SiBr2(CH3)2(ads) → SiBr(CH3)2(ads) + Br(ads) on the Mo(110) surface / harmonic transition-state theory on r2SCAN+rVV10//rev-vdW-DF2 (remark: the same calculation in rev-vdW-DF2 missed its lab check on barriers; the barrier may be too low, as DFT didn't follow the whole path) / log10 of the forward rate constant in s⁻¹ (200 °C): 10.5 / log10 of the forward rate constant in s⁻¹ (300 °C): 10.9 / log10 of the forward rate constant in s⁻¹ (400 °C): 11.1 / log10 of the backward rate constant in s⁻¹ (300 °C, per site at unit coverages): 8.2 / log10 of the reaction probability per collision from the gas (300 °C): 0.0
CH2NCCH(ads) → CHCNCH(ads) + H(ads) on the Ru(10-11) surface / harmonic transition-state theory on RPBE//rev-vdW-DF2 / log10 of the forward rate constant in s⁻¹ (200 °C): 7.1 / log10 of the forward rate constant in s⁻¹ (300 °C): 8.2 / log10 of the forward rate constant in s⁻¹ (400 °C): 9.0 / log10 of the backward rate constant in s⁻¹ (300 °C, per site at unit coverages): 8.1 / log10 of the reaction probability per collision from the gas (300 °C): 0.0